At the RPBE level, CaTa4O11 [P6322] shows an ε_inf of 5.14.